## GeSi3 [P-4m2], W_Ge defect, atomically ordered alloy
DD-RSH-CAM results
remark: spin-orbit coupling matters here, and is left out; less sure for a partly filled d or f shell; a charge may not be stable; this method missed its lab check
charge-state transition level (0/−) referenced to the VBM: 0.88 eV
charge-state transition level (0/−) under the CBM: 0.02 eV

## Sb adatom on a freestanding 2H-MoTe2 monolayer
r2SCAN+rVV10 + spin-orbit coupling results
remark: such values missed their lab check
charge-state transition level (+/0) referenced to the VBM: 0.03 eV
charge-state transition level (+/0) under the CBM: 1.01 eV
(+1/0) transition level referenced to vacuum: -4.91 eV
charge-state transition level (0/−) referenced to the VBM: 1.11 eV
charge-state transition level (0/−) under the CBM: -0.07 eV
(0/-1) transition level referenced to vacuum: -3.84 eV

## monoclinic HfO2, Pb_Hf defect, most stable configuration of each charge state
HSE results
remark: not checked against measurements
charge-state transition level (+/0) referenced to the VBM: 0.25 eV
pressure coefficient of the (+1/0) transition level relative to the valence band maximum: -5 meV/GPa
pressure coefficient of the depth of the (+1/0) charge transition level below the conduction band edge: 5 meV/GPa

## alpha-quartz SiO2 [P3221], Re on Si's site, net spin 4 μB at charge -1 and 3 μB at charge -2, in a metastable form at charge -1
r²SCAN results
remark: this method missed its lab check
charge-state transition level (−/2−) referenced to the VBM: 5.19 eV
charge-state transition level (−/2−) under the CBM: 1.42 eV

## monoclinic ZrO2, Au_i defect
DD-RSH-CAM results
remark: a lower state may be missing; spin-orbit coupling matters here, and is left out; the carriers may be the host's own; less sure for a partly filled d or f shell; this method missed its lab check
charge-state transition level (3+/+) referenced to the VBM: 2.87 eV
charge-state transition level (3+/+) under the CBM: 3.42 eV
charge-state transition level (+/−) referenced to the VBM: 4.51 eV
charge-state transition level (+/−) under the CBM: 1.78 eV

## Al substituting for Mo in free-standing monolayer 2H-MoS2
r2SCAN+rVV10 + spin-orbit coupling results
remark: such values missed their lab check
charge-state transition level (−/2−) referenced to the VBM: 1.91 eV
charge-state transition level (−/2−) under the CBM: -0.18 eV
(-1/-2) transition level referenced to vacuum: -4.21 eV

## 2H-WSe2, Er_W defect
r2SCAN+rVV10 with HSE06 band edges results
remark: a charge may not be stable; this method missed its lab check; 4f levels left out
charge-state transition level (2−/3−) referenced to the VBM: 1.37 eV
charge-state transition level (2−/3−) under the CBM: 0.13 eV

## beta-YF3, Ge_Y defect
DD-RSH-CAM results
remark: the host's gap may be too wide; this method missed its lab check
charge-state transition level (+/−) referenced to the VBM: 7.23 eV
charge-state transition level (+/−) under the CBM: 6.34 eV
charge-state transition level (−/2−) referenced to the VBM: 10.79 eV
charge-state transition level (−/2−) under the CBM: 2.78 eV

## 3C-SiC [F-43m], B_C defect
HSE results
remark: a lower state may be missing; not checked against measurements
charge-state transition level (+/0) referenced to the VBM: 0.19 eV
charge-state transition level (+/0) under the CBM: 2.03 eV
charge-state transition level (0/−) referenced to the VBM: 0.68 eV
charge-state transition level (0/−) under the CBM: 1.54 eV
lab value: SiC (3C, F-43m): defect level above the valence band 350 meV (for B, shallow acceptor), defect level above the valence band 0.3 eV (for B, acceptor, shallow boron level)

## anatase TiO2 [I41/amd], Mn_Ti defect
HSE results
remark: less sure for a partly filled d or f shell; a charge may not be stable; the host's gap is unsure; this method missed its lab check
charge-state transition level (3+/2+) referenced to the VBM: 0.42 eV
charge-state transition level (3+/2+) under the CBM: 3.26 eV
charge-state transition level (2+/+) referenced to the VBM: 0.48 eV
charge-state transition level (2+/+) under the CBM: 3.20 eV

## an extra Cu atom in borosilicate glass with four B to 15 Si, mean over cells' lowest sites
PBEsol on r2SCAN geometries results
remark: not checked against measurements; the glass is a bond-switching model
charge-state transition level (+/−) referenced to the VBM: 4.05 eV

## ZrHfO4 [P-1], P_O defect, ordered alloy, Wyckoff position 2i with 1 Hf, 2 Zr and 1 O neighbors at an average distance of 2.20 Å
r2SCAN with HSE06 band edges results
remark: the host's gap may be too narrow; this method missed its lab check
charge-state transition level (3+/+) referenced to the VBM: 2.88 eV
charge-state transition level (3+/+) under the CBM: 2.49 eV
charge-state transition level (+/−) referenced to the VBM: 3.35 eV
charge-state transition level (+/−) under the CBM: 2.03 eV

## zincblende InP, H_i defect
HSE results
charge-state transition level (+/−) referenced to the VBM: 1.30 eV
charge-state transition level (+/−) under the CBM: 0.12 eV

## F adatom on free-standing monolayer GeS (puckered)
r2SCAN+rVV10 + spin-orbit coupling results
remark: such values missed their lab check
charge-state transition level (+/−) referenced to the VBM: 0.81 eV
charge-state transition level (+/−) under the CBM: 1.15 eV
(+1/-1) transition level referenced to vacuum: -4.53 eV

## Al7GaN8 [Cm], Mo_Al defect, ordered compound, not a random alloy, Wyckoff site 4b, 4 × N at d_avg = 1.89 Å
r2SCAN with HSE06 band edges results
remark: less sure for a partly filled d or f shell; an unsure finite-size correction; the host's gap may be too narrow
charge-state transition level (3+/2+) referenced to the VBM: 1.20 eV
charge-state transition level (3+/2+) under the CBM: 4.03 eV

## Si-I, Fe_i defect, net spin moment: 3 μB for charge +1, 2 μB for charge 0
HSE results
remark: this level is far from its measurements
charge-state transition level (+/0) referenced to the VBM: 0.75 eV
charge-state transition level (+/0) under the CBM: 0.40 eV
lab value: Si (Fd-3m): defect level above the valence band 0.4 eV (single crystal, for Fe, interstitial, donor), defect level below the conduction band 0.78873 eV (single crystal, for Fe, donor, neutral interstitial Fe, 0/+, lowest of three series (Fe+ core in ground level), transmission and photothermal ionization)

## diamond-cubic Ge [Fd-3m], (Ga_Ge–V_Ge) defect complex, net spin moment: 1 μB for charge -2, 0 μB for charge -3
HSE results
remark: less sure for a partly filled level; depends on the cell's size
charge-state transition level (2−/3−) referenced to the VBM: 0.57 eV
charge-state transition level (2−/3−) under the CBM: 0.22 eV

## wurtzite AlN [P63mc], interstitial O, in its lowest form at each charge
r²SCAN results
remark: the same atoms are lower as another defect; not checked against measurements
charge-state transition level (+/0) referenced to the VBM: 0.54 eV
pressure coefficient of the (+1/0) transition level relative to the valence band maximum: -9 meV/GPa
pressure coefficient of the depth of the (+1/0) charge transition level below the conduction band edge: 51 meV/GPa

## Al7InN8 [Cm], P_N defect, atomically ordered alloy, substitution at the 2a Wyckoff site, 4 neighbouring Al atoms, average site–Al distance 1.94 Å
HSE results
remark: the host's gap may be too narrow
charge-state transition level (2+/+) referenced to the VBM: 0.50 eV
charge-state transition level (2+/+) under the CBM: 4.05 eV
charge-state transition level (+/0) referenced to the VBM: 0.80 eV
charge-state transition level (+/0) under the CBM: 3.75 eV

## h-BN, Pt_i defect
HSE results
remark: a lower state may be missing; spin-orbit coupling matters here, and is left out; less sure for a partly filled d or f shell; the host's gap may be too narrow; this method missed its lab check
charge-state transition level (+/0) referenced to the VBM: 1.31 eV
charge-state transition level (+/0) under the CBM: 4.21 eV
charge-state transition level (0/2−) referenced to the VBM: 4.47 eV
charge-state transition level (0/2−) under the CBM: 1.05 eV

## YAG (Al5Y3O12) [Ia-3d], In_Y defect
HSE results
remark: the carriers may be the host's own; a charge may not be stable; the host's gap may be too narrow
charge-state transition level (2+/0) referenced to the VBM: 0.47 eV
charge-state transition level (2+/0) under the CBM: 5.82 eV

## trigonal YOF, P_Y defect
DD-RSH-CAM results
remark: the host's gap may be too wide
charge-state transition level (2+/0) referenced to the VBM: 5.54 eV
charge-state transition level (2+/0) under the CBM: 2.99 eV

## zincblende AlAs, Hf_Al defect
DD-RSH-CAM results
remark: spin-orbit coupling matters here, and is left out; less sure for a partly filled d or f shell; this method missed its lab check
charge-state transition level (+/0) referenced to the VBM: 1.85 eV
charge-state transition level (+/0) under the CBM: 0.38 eV

## tetragonal BaTiO3 [P4mm], W on Ba's site
DD-RSH-CAM results
remark: the perfect host is probably unstable at 0 K; spin-orbit coupling matters here, and is left out; less sure for a partly filled d or f shell
charge-state transition level (4+/3+) referenced to the VBM: 2.71 eV
charge-state transition level (4+/3+) under the CBM: 1.64 eV
charge-state transition level (3+/2+) referenced to the VBM: 2.96 eV
charge-state transition level (3+/2+) under the CBM: 1.40 eV

## 2H-MoSe2, N_i defect
r2SCAN+rVV10 with HSE06 band edges results
remark: not converged with the cell's size; a lower state may be missing
charge-state transition level (+/0) referenced to the VBM: 0.22 eV
charge-state transition level (+/0) under the CBM: 1.17 eV

## N on O's site in amorphous Ga2O3, at an O site originally bonded to Ga at 1.82 Å, Ga at 1.91 Å, Ga at 1.95 Å
HSE results
remark: a learned potential made the glass; not checked against measurements, and a related check on crystals missed; one site in one model
charge-state transition level (+/−) referenced to the VBM: 2.28 eV

## wurtzite GaN [No. 186], technetium-on-gallium substitution, net spin 2 μB at charge +2 and 1 μB at charge +1
DD-r2SCAN results
charge-state transition level (2+/+) referenced to the VBM: 1.80 eV
charge-state transition level (2+/+) under the CBM: 1.89 eV

## corundum (Al2O3), Ir_i defect, N↑ − N↓ equivalent to 0 μB at q = +3 and 1 μB at q = +2, higher-lying local minimum at q = +3
DD-r2SCAN results
remark: the same atoms are lower as another defect
charge-state transition level (3+/2+) referenced to the VBM: 5.12 eV
charge-state transition level (3+/2+) under the CBM: 5.02 eV

## zincblende CdS [F-43m], Sb_S defect
r2SCAN with HSE06 band edges + a polaron self-interaction correction results
remark: may be too deep; this method missed its lab check
charge-state transition level (0/−) referenced to the VBM: 1.40 eV
charge-state transition level (0/−) under the CBM: 0.70 eV

## oxygen substituting for selenium in a free-standing black-phosphorus-like puckered SnSe monolayer
rev-vdW-DF2 results
remark: such values missed their lab check
charge-state transition level (0/2−) referenced to the VBM: 1.27 eV
charge-state transition level (0/2−) under the CBM: -0.26 eV
(0/-2) transition level referenced to vacuum: -3.26 eV

## ferroelectric LiNbO3 [R3c], W on Li's site
HSE results
remark: spin-orbit coupling matters here, and is left out; less sure for a partly filled d or f shell; a charge may not be stable; the host's gap is unsure
charge-state transition level (+/0) referenced to the VBM: 4.20 eV
charge-state transition level (+/0) under the CBM: 1.03 eV
charge-state transition level (0/−) referenced to the VBM: 4.21 eV
charge-state transition level (0/−) under the CBM: 1.02 eV

## W atom at an interstitial site inside a suspended 2H-WS2 monolayer
rev-vdW-DF2 results
remark: the same atoms are lower as another defect; such values missed their lab check
charge-state transition level (+/0) referenced to the VBM: -0.03 eV
charge-state transition level (+/0) under the CBM: 1.90 eV
(+1/0) transition level referenced to vacuum: -5.96 eV
charge-state transition level (0/−) referenced to the VBM: 2.15 eV
charge-state transition level (0/−) under the CBM: -0.29 eV
(0/-1) transition level referenced to vacuum: -3.78 eV